Formula & Space group & Functional & Result \\
\hline
BaPAs & P21/m & DFT-PBEsol & modulus of rigidity (Hill average) 21.48 GPa; isotropic Young's modulus in the Voigt–Reuss–Hill (VRH) scheme 55.15 GPa; ν_VRH 0.284; longitudinal wave speed cL in a polycrystal 3.712 km/s; transverse wave speed cT in a polycrystalline solid 2.039 km/s; Debye temperature from elastic constants 228.3 K \\
CuHf2P3 & P-4m2, tetragonal & DFT-PBEsol & formation energy per atom -0.84 eV per atom \\